Computed values

Compound & Symmetry & Functional & Remark & Energy of mixing ΔE_mix (reference states: Ti2S3Se and Ti2S3Te, both in space group Pm) [meV atom⁻¹] \\
\hline
Ti4S6TeSe & Cm & HSE06+D3(BJ) & doubtful: it includes the strain energy of another functional's geometry & 3.801 \\